Computed values

Crystal, Space group, Method, Formation energy [eV/atom]
Sc₂Pt₅Zn, #55, MACE-MPA-0 (machine-learned potential), -1.04
TiNb₂V, #216, SevenNet-0 (machine-learned potential), 0.06